DFT results

With PET-OMat-S (machine-learned potential), we obtain for Rb2TiCl4Br2 (space group I4/mmm) a bulk modulus B of 10 GPa.
Calculations on Ta4NbW5 (space group Cmmm) with DFT-PBEsol yield a bulk modulus B of 259 GPa.
With SevenNet-l3i5 (machine-learned potential), we obtain for Nb8Pt (space group I4/mmm) a bulk modulus B of 187 GPa.
Calculations on BeZnTeS (space group Cm) with PET-MAD-S 1.6 (machine-learned potential) yield a bulk modulus B of 63 GPa.
Calculations on Ru2IrO6 (space group P-3m1) with SevenNet-l3i5 (machine-learned potential) yield a bulk modulus B of 273 GPa.
Calculations on Ti2SnO6 (space group P-31m) with SevenNet-0 (machine-learned potential) yield a bulk modulus B of 192 GPa.
Calculations on AgBC4N4 (space group P-43m) with DFT-r2SCAN yield a bulk modulus B of 37 GPa.
Calculations on RbNa2H3 (space group Immm) with MACE-MPA-0 (machine-learned potential) yield a bulk modulus B of 18 GPa.
Calculations on RbK3Sn2I12 (space group P1) with MACE-MPA-0 (machine-learned potential) yield a bulk modulus B of 8 GPa.
Calculations on ZrNb3C2N2 (space group P4/mmm) with DFT-PBEsol yield a bulk modulus B of 305 GPa.
With DFT-r2SCAN, we obtain for La3Al3Ga (space group Imm2) a bulk modulus B of 51 GPa.
Calculations on Y4CoAg (space group C2/c) with DFT-PBEsol yield a bulk modulus B of 56 GPa.